Relaxed structures from a DFT study of Zn(C2H5)2 adsorbed on Mo(110) precovered with 3.6 C2H5 per nm²

They can include metastable forms and reference structures, such as a clean host or a free molecule. Learned potentials proposed many of the starting structures, and made any amorphous part.

A slab (C12H30Mo64Zn), relaxed in rev-vdW-DF2 with the first 32 atoms held:
107
Lattice="10.9074 0 0 -3.6358 10.2836 0 0 0 25" pbc="T T F"
Mo 0 0 6
Mo 2.727 0 6
Mo 5.454 0 6
Mo 8.181 0 6
Mo -0.909 2.571 6
Mo 1.818 2.571 6
Mo 4.545 2.571 6
Mo 7.272 2.571 6
Mo -1.818 5.142 6
Mo 0.909 5.142 6
Mo 3.636 5.142 6
Mo 6.363 5.142 6
Mo -2.727 7.713 6
Mo 0 7.713 6
Mo 2.727 7.713 6
Mo 5.454 7.713 6
Mo 0.909 1.285 8.226
Mo 3.636 1.285 8.226
Mo 6.363 1.285 8.226
Mo 9.089 1.285 8.226
Mo 0 3.856 8.226
Mo 2.727 3.856 8.226
Mo 5.454 3.856 8.226
Mo 8.181 3.856 8.226
Mo -0.909 6.427 8.226
Mo 1.818 6.427 8.226
Mo 4.545 6.427 8.226
Mo 7.272 6.427 8.226
Mo -1.818 8.998 8.226
Mo 0.909 8.998 8.226
Mo 3.636 8.998 8.226
Mo 6.363 8.998 8.226
Mo 4.558 2.57 10.444
Mo -1.805 5.145 10.441
Mo 1.817 10.277 10.443
Mo 0.003 0.008 10.496
Mo 2.721 0.004 10.456
Mo 8.203 0.014 10.461
Mo 1.81 2.562 10.494
Mo 7.237 2.589 10.472
Mo 9.992 2.577 10.498
Mo 0.901 5.133 10.456
Mo 3.643 5.111 10.468
Mo 6.366 5.141 10.463
Mo 0 7.719 10.451
Mo 2.726 7.706 10.453
Mo 5.45 7.727 10.457
Mo 8.177 7.72 10.451
Mo 3.626 1.209 12.601
Mo 6.307 1.251 12.584
Mo 9.04 1.286 12.61
Mo 2.743 3.886 12.557
Mo 8.21 3.942 12.641
Mo 4.592 6.427 12.579
Mo -0.939 6.455 12.606
Mo 1.879 6.46 12.617
Mo 7.286 6.459 12.577
Mo -1.754 8.969 12.623
Mo 0.955 8.961 12.634
Mo 3.585 9.015 12.623
Mo 0.886 1.255 12.698
Mo 0.032 3.903 12.699
Mo 6.291 8.983 12.689
Mo 5.497 3.802 12.835
C 2.138 0.353 14.368
H 4.594 4.633 14.428
C -1.139 4.856 14.382
C 6.089 7.272 14.355
C 2.103 8.153 14.418
H 3.19 0.686 14.637
H 0.766 3.688 14.632
H -1.186 5.965 14.637
H 5.105 6.767 14.618
H 2.196 7.02 14.598
H 3.189 8.489 14.592
H -1.473 9.525 14.629
H 0.23 1.47 14.723
H 8.735 4.485 14.674
H 6.871 6.529 14.706
H 6.083 9.537 14.665
Zn 7.056 2.621 14.805
C 5.259 3.949 15.101
C -0.087 4.174 15.236
C 6.208 8.53 15.209
C 1.139 1.051 15.278
H 3.677 2.502 15.42
H 0.297 8.343 15.643
C 1.342 8.691 15.646
H 1.345 9.792 15.649
H 5.843 4.686 15.681
H 7.185 8.577 15.71
H 1.583 1.905 15.806
H -0.506 3.365 15.85
H 0.463 4.892 15.865
H 0.685 0.367 16.01
C 4.288 3.202 16.009
H 5.404 8.599 15.958
H 9.296 0.919 16.295
H 3.6 3.896 16.528
H 1.808 8.351 16.59
C 7.711 2.369 16.682
H 7.757 0.187 16.761
H 4.814 2.624 16.784
H 8.383 3.22 16.901
C 8.422 1.045 16.954
H 6.851 2.486 17.362
H 8.781 0.954 17.997

A slab (C8H20Mo64), relaxed in rev-vdW-DF2 with the first 32 atoms held:
92
Lattice="10.9074 0 0 -3.6358 10.2836 0 0 0 25" pbc="T T F"
Mo 0 0 6
Mo 2.727 0 6
Mo 5.454 0 6
Mo 8.181 0 6
Mo -0.909 2.571 6
Mo 1.818 2.571 6
Mo 4.545 2.571 6
Mo 7.272 2.571 6
Mo -1.818 5.142 6
Mo 0.909 5.142 6
Mo 3.636 5.142 6
Mo 6.363 5.142 6
Mo -2.727 7.713 6
Mo 0 7.713 6
Mo 2.727 7.713 6
Mo 5.454 7.713 6
Mo 0.909 1.285 8.226
Mo 3.636 1.285 8.226
Mo 6.363 1.285 8.226
Mo 9.089 1.285 8.226
Mo 0 3.856 8.226
Mo 2.727 3.856 8.226
Mo 5.454 3.856 8.226
Mo 8.181 3.856 8.226
Mo -0.909 6.427 8.226
Mo 1.818 6.427 8.226
Mo 4.545 6.427 8.226
Mo 7.272 6.427 8.226
Mo -1.818 8.998 8.226
Mo 0.909 8.998 8.226
Mo 3.636 8.998 8.226
Mo 6.363 8.998 8.226
Mo 0.011 -0.001 10.488
Mo 2.723 0.004 10.458
Mo 5.459 0.009 10.466
Mo 8.2 0.011 10.457
Mo -0.908 2.576 10.493
Mo 1.812 2.564 10.494
Mo 4.559 2.576 10.45
Mo 7.259 2.571 10.451
Mo -1.81 5.136 10.453
Mo 0.896 5.132 10.466
Mo 3.618 5.128 10.454
Mo 6.356 5.135 10.463
Mo 0.002 7.722 10.452
Mo 2.725 7.708 10.461
Mo 5.452 7.724 10.459
Mo 8.179 7.713 10.455
Mo 3.65 1.246 12.617
Mo 6.338 1.296 12.613
Mo 9.064 1.264 12.569
Mo 5.483 3.84 12.609
Mo 2.755 3.901 12.58
Mo 8.174 3.909 12.63
Mo -0.945 6.449 12.618
Mo 4.583 6.407 12.614
Mo 7.269 6.446 12.585
Mo 1.876 6.455 12.619
Mo -1.751 8.976 12.623
Mo 0.95 8.962 12.643
Mo 3.579 9.018 12.622
Mo 0.902 1.254 12.692
Mo 0.016 3.895 12.699
Mo 6.299 8.969 12.682
C 2.158 0.374 14.368
C -1.209 4.798 14.384
C 6.082 7.213 14.382
C 2.091 8.139 14.421
H 3.201 0.736 14.643
H -1.28 5.908 14.633
H 5.112 6.668 14.641
H 2.194 7.008 14.597
H 3.174 8.483 14.596
H -1.436 9.549 14.632
H 0.239 1.478 14.717
H 0.727 3.688 14.655
H 8.675 4.409 14.682
H 6.019 9.487 14.672
H 6.867 6.494 14.758
C 6.163 8.49 15.222
C 1.147 1.065 15.276
C -0.14 4.154 15.25
H 0.283 8.289 15.643
H 7.135 8.559 15.732
C 1.32 8.659 15.651
H 1.298 9.759 15.662
H 1.59 1.92 15.803
H -0.537 3.337 15.87
H 0.384 4.893 15.875
H 0.696 0.373 16.003
H 5.352 8.542 15.967
H 1.791 8.324 16.593
